compound & space group & system & functional & energy of hydrolysis to GeH4 [eV per H₂O] \\
\hline
SrNi₂Ge & P6₃/mmc & anion: Ge & r2SCAN+rVV10 & -1.88 \\